First-principles data

Cr-Cu compound CrCu7 [Fm-3m, No. 225] by DFT (PBEsol) → volume 11.7 Å³/atom